With DFT-r2SCAN, we obtain for CoNi3 (I4/mmm) a resistivity times mean free path along worst axis of 9.27 ×10⁻¹⁶ Ω m² and a spin polarisation of current of 52 %.
Calculations on Rb2AlTe3O12 (#166) with DFT-r2SCAN yield a resistivity times mean free path along worst axis of 128 ×10⁻¹⁶ Ω m² and a spin polarisation of current of -100 %.
With DFT-r2SCAN, we obtain for Ag3In2Sn (#63) a resistivity times mean free path along worst axis of 14.4 ×10⁻¹⁶ Ω m².
Calculations on TiTaNb14 (#65) with DFT-r2SCAN yield a resistivity times mean free path along worst axis of 8.09 ×10⁻¹⁶ Ω m².
With DFT-r2SCAN, we obtain for Ti2V2Ru (#139) a resistivity times mean free path along worst axis of 30.7 ×10⁻¹⁶ Ω m².
Calculations on TiIr2Cu (#123) with DFT-r2SCAN yield a resistivity times mean free path along worst axis of 20.4 ×10⁻¹⁶ Ω m² and a spin polarisation of current of -17 %.
With DFT-r2SCAN, we obtain for LaSc3Al4 (#51) a resistivity times mean free path along worst axis of 28.4 ×10⁻¹⁶ Ω m².
Calculations on YPdPt2Ga2 (P-3m1) with DFT-r2SCAN yield a resistivity times mean free path along worst axis of 20.2 ×10⁻¹⁶ Ω m².
Calculations on Sc8CP3Se4 (#166) with DFT-r2SCAN yield a resistivity times mean free path along worst axis of 28.9 ×10⁻¹⁶ Ω m².
Calculations on LaNiBN (#129) with DFT-r2SCAN yield a resistivity times mean free path along worst axis of 20.0 ×10⁻¹⁶ Ω m².
Calculations on NbW2MoB4 (#38) with DFT-r2SCAN yield a resistivity times mean free path along worst axis of 11.4 ×10⁻¹⁶ Ω m².
With DFT-r2SCAN, we obtain for La2Mg5Ag3 (#36) a resistivity times mean free path along worst axis of 46.1 ×10⁻¹⁶ Ω m².
Calculations on YScZn (P63/mmc) with DFT-r2SCAN yield a resistivity times mean free path along worst axis of 103 ×10⁻¹⁶ Ω m².
With DFT-r2SCAN, we obtain for Ba2Ag3Al4Ge (#115) a resistivity times mean free path along worst axis of 39.2 ×10⁻¹⁶ Ω m².
With DFT-r2SCAN, we obtain for Cu2AuGa (#119) a resistivity times mean free path along worst axis of 8.32 ×10⁻¹⁶ Ω m².
Calculations on CuInSn2Se5 (#36) with r2SCAN+rVV10 yield a resistivity times mean free path along worst axis of 444 ×10⁻¹⁶ Ω m².
Calculations on Sc3HfPt2 (#26) with DFT-r2SCAN yield a resistivity times mean free path along worst axis of 32.7 ×10⁻¹⁶ Ω m².
With DFT-r2SCAN, we obtain for Sc4C2Sb (#63) a resistivity times mean free path along worst axis of 143 ×10⁻¹⁶ Ω m².
With DFT-r2SCAN, we obtain for La2Zn4SnGe3 (#115) a resistivity times mean free path along worst axis of 93.1 ×10⁻¹⁶ Ω m².
Calculations on BaLaZn2Si2 (P-3m1) with DFT-r2SCAN yield a resistivity times mean free path along worst axis of 84.8 ×10⁻¹⁶ Ω m².
With DFT-r2SCAN, we obtain for CaPd2Ga3 (#191) a resistivity times mean free path along worst axis of 11.6 ×10⁻¹⁶ Ω m².
Calculations on EuTa6O16 (#38) with DFT-r2SCAN yield a resistivity times mean free path along worst axis of 715 ×10⁻¹⁶ Ω m² and a spin polarisation of current of -16 %.
Calculations on Ti3VGa2 (#164) with DFT-r2SCAN yield a resistivity times mean free path along worst axis of 25.7 ×10⁻¹⁶ Ω m² and a spin polarisation of current of -40 %.
With DFT-r2SCAN, we obtain for Na2PdH2 (#139) a resistivity times mean free path along worst axis of 637 ×10⁻¹⁶ Ω m².
With DFT-r2SCAN, we obtain for Sc2Ta4C3P3 (#15) a resistivity times mean free path along worst axis of 42.3 ×10⁻¹⁶ Ω m².
With r2SCAN+rVV10, we obtain for CeAg3Cl8 (R-3m) a resistivity times mean free path along worst axis of 219 ×10⁻¹⁶ Ω m² and a spin polarisation of current of -100 %.
With DFT-r2SCAN, we obtain for Ca3Ni6RuB2 (R-3m) a resistivity times mean free path along worst axis of 18.9 ×10⁻¹⁶ Ω m².
Calculations on YMg2Pd (#63) with DFT-r2SCAN yield a resistivity times mean free path along worst axis of 26.6 ×10⁻¹⁶ Ω m².
With DFT-r2SCAN, we obtain for Ir4Cu2B3 (Amm2) a resistivity times mean free path along worst axis of 38.5 ×10⁻¹⁶ Ω m².
With r2SCAN+rVV10, we obtain for PdCrSe4 (#12) a resistivity times mean free path along worst axis of 39.2 ×10⁻¹⁶ Ω m².
With DFT-r2SCAN, we obtain for Sc2MgO (R-3m) a resistivity times mean free path along worst axis of 21.3 ×10⁻¹⁶ Ω m².
With DFT-r2SCAN, we obtain for Sr2IrIn8 (P4/mmm) a resistivity times mean free path along worst axis of 30.9 ×10⁻¹⁶ Ω m².